DFT results

1. formic acid (CH2O2) [Pna21]: r2SCAN+rVV10 elastic constant C11 30.3 GPa, elastic constant C12 3.2 GPa, elastic constant C13 6.0 GPa, elastic constant C22 20.8 GPa, elastic constant C23 12.5 GPa, elastic constant C33 31.3 GPa
2. Ag4Ca2Sr3 [C2/m]: r2SCAN elastic constant C11 33.0 GPa, elastic constant C12 23.4 GPa, elastic constant C13 18.1 GPa, elastic constant C22 44.0 GPa, elastic constant C23 27.2 GPa, elastic constant C33 33.8 GPa
3. Al2CuPd5 [Pbam]: r2SCAN elastic constant C11 296 GPa, elastic constant C12 99.2 GPa, elastic constant C13 137 GPa, elastic constant C22 267 GPa, elastic constant C23 164 GPa, elastic constant C33 243 GPa
4. dirhodium trioxide(III): r2SCAN elastic constant C11 405 GPa, elastic constant C12 218 GPa, elastic constant C13 172 GPa, elastic constant C22 403 GPa, elastic constant C23 144 GPa, elastic constant C33 445 GPa
5. Ba3In2GeSi [Imm2]: r2SCAN elastic constant C44 19.3 GPa, elastic constant C55 14.1 GPa, elastic constant C66 28.1 GPa
6. Bi2AsTe [R-3m]: r2SCAN+rVV10 elastic constant C11 90.0 GPa, elastic constant C12 55.7 GPa, elastic constant C13 50.4 GPa, elastic constant C33 70.4 GPa, elastic constant C44 37.2 GPa, elastic constant C14 23.3 GPa
7. ZnCo4Sc5 [P4/mmm]: r2SCAN elastic constant C11 177 GPa, elastic constant C12 53.1 GPa, elastic constant C13 53.7 GPa, elastic constant C33 167 GPa, elastic constant C44 60.6 GPa, elastic constant C66 60.2 GPa
8. Cu2AgTeSe [P21/m]: r2SCAN elastic constant C44 5.0 GPa, elastic constant C55 5.0 GPa, elastic constant C66 8.0 GPa, elastic constant C15 3.6 GPa, elastic constant C25 3.8 GPa, elastic constant C35 1.6 GPa